Calculated properties

HSE06 on r²SCAN geometries run on SiC (space group F-43m), V on Si's site at the C core of the 30° Shockley partial, Burgers vector 1/6⟨112⟩, line along ⟨110⟩, glide plane (111), core structure: glide set, with its core atoms paired along the line, one defect per 12.3 Å of line (remark: the same calculation in r2SCAN missed its lab check in Si) finished: binding energy to the dislocation (positive if they attract, Fermi level 0.53 eV above the valence band) = 0.40 eV, binding energy to the dislocation (positive if they attract, Fermi level 2.23 eV above the valence band) = 0.92 eV
HSE06 on r²SCAN geometries run on Si (space group Fd-3m), Ta substituting for Si at the vacancy-type Frank partial dislocation, Burgers vector 1/3⟨111⟩, line along ⟨110⟩, fault plane (111), core structure: 5/7 ring, with every atom fourfold, one defect per 15.4 Å of line (remark: the same calculation in r2SCAN missed its lab check) finished: binding energy to the dislocation (positive if they attract, Fermi level 0.17 eV above the valence band) = 2.21 eV, binding energy to the dislocation (positive if they attract, Fermi level 0.92 eV above the valence band) = 2.13 eV
r2SCAN meta-GGA run on InP (space group F-43m), As on In's site at the In core of the 90° Shockley partial, Burgers vector 1/6⟨112⟩, line along ⟨110⟩, glide plane (111), core structure: glide set, with the double-period reconstruction, one defect per 16.7 Å of line (remark: this method missed its lab check in Si; includes the potential of a charged line, which depends on the cell) finished: binding energy to the dislocation (positive if they attract, Fermi level 0.54 eV above the valence band) = 1.92 eV, binding energy to the dislocation (positive if they attract, Fermi level 1.03 eV above the valence band) = 1.22 eV
dielectric-dependent r²SCAN hybrid on r²SCAN geometries run on GaAs (space group F-43m), substitutional Ni on the Ga site at a perfect screw dislocation, Burgers vector 1/2⟨110⟩, line along ⟨110⟩, core structure: glide set, reconstructed with a double period, one defect per 16.0 Å of line (remark: the same calculation in r2SCAN missed its lab check in Si) finished: binding energy to the dislocation (positive if they attract, charge -1) = 0.48 eV
dielectric-dependent r²SCAN hybrid on r²SCAN geometries run on GaN (space group P6_3mc), substitutional Ca on the Ga site at a pure-edge threading dislocation (b = a), Burgers vector 1/3⟨11-20⟩, line along [0001], glide plane (1-100), core structure: 5/7 ring, one defect per 10.4 Å of line (remark: the same calculation in r2SCAN missed its lab check in Si) finished: binding energy to the dislocation (positive if they attract, Fermi level 51% of the way up the gap, charge 0 at the core and -1 in the bulk) = 2.28 eV